1. initially bare Si(100), with buckled dimers (p(2×2)), then modified (added HF: 6.8 per nm²), recoil ejection of H from the surface, kick along the outward normal to the H atom, which has 1 H-Si bond to the surface and lies 1.88 Å below the highest atom, 1.18 nm² cell at 0 K: r2SCAN+rVV10 on r2SCAN geometries (remark: the same calculation in r2SCAN missed its lab check on differences between elements' cohesive energies) frozen-atom removal energy (to take neutral H far away with every atom frozen) 3.52 eV
2. surface obtained by adding 5.1 N atoms per nm² to bare Mo(100), recoil ejection of Mo from the surface, kick along the outward normal to the Mo atom, which has 9 Mo-Mo and 2 Mo-N bonds to the surface and lies 0.44 Å below the highest atom, 0.79 nm² cell at 0 K: r2SCAN+rVV10 on r2SCAN geometries (remark: the same calculation in r2SCAN missed its lab check on differences between elements' cohesive energies) frozen-atom removal energy (to take neutral Mo far away with every atom frozen) 8.03 eV